Calculated properties

[r2SCAN meta-GGA] complex of one oxygen vacancy and 2 fluorine atoms near the a-La2O3/a-HfO2 interface, 0.5 angstroms inside the HfO2 (amorphous) from interface 1 (remark: one site in one model; includes a wider rearrangement of the stack; not checked against measurements): E_b (positive = bound) vs. 2 isolated interstitial F atoms 5.8 Å into a-HfO2, E_F at the CBM of a-La2O3 = 1.73 eV